With DFT (r2SCAN), we obtain for γ-TiH (P4₂/mmc) (under biaxial strain of -1.2% in the (001) plane) an ε_zz (z normal to the (001) plane) of 1.092 %.

With PET-OMat-S (machine-learned potential), we obtain for Nb₃AsP₂ (Imm2) (uniaxially strained by -1% along [100]) an energy relative to the unstrained structure of 1.071 meV/atom and an axial stress under uniaxial loading (tensile positive) of -2.023 GPa.

Calculations on Pt₂Sn₃ (P6₃/mmc) with DFT (PBE) yield a ΔE_f of -0.50 eV atom⁻¹.

With SCAN, we obtain for PtZnO₂ (P4/nmm) a calculated VBM–CBM gap of 1.13 eV.

With DFT (PBEsol), we obtain for C15 Au₂Pb (under biaxial strain of +2% in the (001) plane) an average in-plane stress (tensile positive) of 1.569 GPa.

With PET-OMAD-S (machine-learned potential), we obtain for CaMg₂Bi₂ (P3̄m1) ((0001) in-plane biaxial strain of +1%, no out-of-plane cell relaxation) (remark: without LO-TO splitting) a highest optical phonon frequency at Γ of 226 1/cm.

Calculations on Ti3Mo3C4Si2 (P-3m1) with DFT (PBEsol) yield an average DOS within approximately ±0.4 eV of the Fermi level of 0.526 states/eV per atom.

Calculations on LaVO₂S (P4/mmm) (at a pressure of 8 GPa) with DFT (r2SCAN) (remark: doubtful) yield a net spin moment of 0.37 μ_B/atom.

Calculations on FePdCo2 (I4/mmm) (-2.4% biaxial strain in the (001) plane) with DFT (r2SCAN) yield a unit cell dimension a of 3.574 Å, a lattice parameter c of 7.556 Å, a ρ_calc of 9.642 g/cm^3, an average nearest-neighbor distance of 2.527 Å, a shortest Fe–neighbor distance in the first coordination shell of 2.527 Å and a longest Fe bond length in the first coordination shell of 2.600 Å.

Calculations on HfVTiN3 (P3m1) with PET-OMat-S (machine-learned potential) (remark: without LO-TO splitting) yield a highest optical phonon frequency at Γ of 552 1/cm.

Calculations on a sheet of TaMoTe4 with DFT (PBEsol) yield a vacuum work function of 4.81 eV.

With DFT (PBEsol), we obtain for ordered Zr₀.₅Hf₀.₅O₂ (Cmmm) (in the ZrGeO₄ lattice) an average nearest-neighbor distance of 1.993 Å and a mean distance d_avg of the 6 nearest atoms from the Hf site of 2.002 Å.